| formula | method | valence offset (film less substrate) [eV] | conduction offset (film less substrate) [eV] |
|---|---|---|---|
| Lu$_{2}$Ti$_{2}$O$_{7}$(110) [Fd-3m]/BaSnO$_{3}$(110) [Pm-3m] | r2SCAN+rVV10 with HSE06 band edges | -0.338 | 1.35 |